First-principles data

Calculations on monoclinic Pt₃Se₄Te₂(100) (C2/m) (6.7 Å slab) with PBEsol (remark: doubtful: it includes the strain energy of another functional's geometry) yield a surface energy of 0.7 J/m².
Calculations on rhombohedral AlInO₃ (R3c) with PBEsol yield an electron effective mass of 0.28 electron masses.